Computed values

Sc2W intermetallic (I4/mmm, #139) by AM05 (remark: doubtful: it includes the strain energy of another functional's geometry) => E_f 0.34 eV/atom
calcium tantalum lead oxide (Ca2TaPbO6) (R3, #146) by AM05 (remark: doubtful: the average over energy may be far from the value at the Fermi level itself, and can even change the other way) => density of states within about 0.2 eV of the Fermi energy 0.362 states/eV per atom
K2CuAgHf2O6 (Amm2, #38) by r²SCAN => volume per atom 16.1 Å³/atom
yttrium scandium aluminum oxide (Y2ScAlO6) (R-3, #148), -1.6% uniaxial strain along [0001] by GGA-PBEsol => elastic strain energy 2.299 meV atom⁻¹, uniaxial normal stress (compression negative) -3.839 GPa
C5RuSe5 (C2/c) by r2SCAN0 => calculated band gap 2.60 eV
AgCu intermetallic (P4/mmm, #123), +2% uniaxial strain along [100], other dimensions held by AM05 => density of states within about 0.2 eV of the Fermi energy 0.292 states/eV per atom
Be2Mg3SSe4 (I-4m2) by HSE => calculated band gap 3.73 eV
wurtzite InAs, -0.8% biaxial strain in the (10-10) plane by GGA-PBEsol => elastic strain energy 1.357 meV atom⁻¹, half-trace of the in-plane stress tensor (compression negative) -0.830 GPa